DFT results

Formula & Case & Functional & Remark & E_bind to an adjacent Cu vacancy (> 0 for attraction) [eV] \\
\hline
substitutional Re on the Cu site in amorphous Cu₅₀Zr₅₀ & mean over sites & r2SCAN & not checked against measurements; a learned potential made the glass; only 1 site gave a value; sites were chosen for an easy hop of the host's atom & 0.16 \\